DFT results

* TaPt$_3$ (space group Pm$\bar{3}$m): LDA (remark: without LO-TO splitting) top zone-centre optical mode 166 cm-1
* Y$_2$TaNbO$_8$ (space group C2): SevenNet-l3i5 (machine-learned potential) (remark: without LO-TO splitting) top zone-centre optical mode 786 cm-1